PBEsol gives Se substituting for S (next to 2 La and 4 Y) in La3Y5S8 (R-3m) (1 in 16) a DOS near EF (about ±0.4 eV) of 0.482 states/eV per atom. HSE06 gives a (010) film of LaYIrGa (about 10 Å thick (on the ordered crystal's own axes), with Sn for the outermost Ga) a DOS near EF (about ±0.2 eV) of 0.516 states/eV per atom. PET-OMAD-S+D3(BJ) (machine-learned potential) gives a free-standing 2D crystal of Sb₂SeTe₂ (#10) (layer count 3) a cleavage energy of 0.78 J m⁻². AM05 predicts that Sr₂AgGa (#123) has a DOS near EF (about ±0.2 eV) of 0.703 states/eV per atom. HSE06 gives a Bi substitutional on Se (4-fold site) in CuBSe₂ (#12) (1-in-16 replacement) a DOS near EF (about ±0.4 eV) of 0.209 states/eV per atom. rVV10 gives a Si substitutional on In (next to 1 In and 3 Se) in In₂GaSe₃ (#12) (1-in-12 replacement) an energy of substitution of 1.31 eV. rMS-RPBEl predicts that the (10-10) surface of Pt8Ag (P-31m) (8.3 Å film) has a work function Φ of 5.15 eV. r2SCAN+SOC gives an Ag substitutional on Ga in Pt₅GaP (#123) (1-in-4 replacement) (remark: doubtful: it includes the strain energy of another functional's geometry) an energy of substitution of 1.59 eV. r2SCAN+D3(BJ) predicts that a free-standing 2D crystal of VSn₂Se₆ (#148) (1L) has a work function Φ of 5.98 eV. LDA gives the (010) surface plane of Ga₂SSe₂ (#8) (5.6 Å thin film) a conduction band minimum below the vacuum level of 4.23 eV. PBEsol predicts that the (110) surface of Zr3RuO (Cmcm) (9.4 Å film) has an average nearest-neighbour interatomic distance of 2.288 angstrom, a film thickness (nucleus to nucleus) of 8.256 angstrom and a minimum atomic pair distance r_min of 2.108 angstrom. r2SCAN+D3(BJ)-ATM predicts that a neutral K vacancy (site 2 of 2) in K₂CaSnO₄ (#10) (32-atom cell, chemical potentials of the pure elements) has an E_f of 3.99 eV. r2SCAN predicts that Hf₂Zr₂S₃O₃ (#8) has a ΔEf of -2.44 eV per atom. HSE06 gives a Ti substitutional on Zr (site 1 of 2) in Hf₃Zr₄TaN₈ (#166) (1-in-8 replacement) a DOS near EF (about ±0.4 eV) of 0.284 states/eV per atom. HSE12s predicts that the (110) surface plane of B2 VRu (10.5 Å thin film) (remark: doubtful: it includes the strain energy of another functional's geometry) has a surface energy per unit area of 2.44 J m⁻². HSE06 predicts that the (110) surface of Rh2ZnB (Cmcm) (8.4 Å film) (remark: doubtful: it includes the strain energy of another functional's geometry) has a surface energy per unit area of 2.06 J m⁻². r2SCAN predicts that Mg₃HfNi₄ (#123) has a DOS near EF (about ±0.4 eV) of 0.576 states/eV per atom. PBEsol gives the (100) surface plane of CeNi₂P₂ (#139) (7.8 Å thin film) a net magnetization of 0.08 Bohr magnetons per atom. r2SCAN gives Pd₃NiSe₆ (#146) an a of 6.400 angstrom and a cell length c of 16.59 angstrom. HSE06 gives the (112̄0) surface plane of LaIrAl₂ (#160) (4.4 Å thin film) a calculated electronic band gap of 0.00 eV. SCAN gives W substituting for Ru in B2 RuAl (Pm-3m) (1 in 32) a DOS near EF (about ±0.4 eV) of 0.679 states/eV per atom. r2SCAN+rVV10 gives a Ge substitutional on Sn in SnSb₄Se₇ (#164) (1-in-4 replacement) an a of 4.052 angstrom, a cell length c of 22.73 angstrom, an average bond length at the dopant site (6 nearest neighbors) of 2.885 angstrom and a relative change in mean atomic volume of -0.308 %. HSE06 predicts that CrMnAl (#107) has a calculated electronic band gap of 0.00 eV. r2SCAN gives the (110) surface plane of Sc₅Ir₄Ga (#123) (6.8 Å thin film) a work function Φ of 4.15 eV.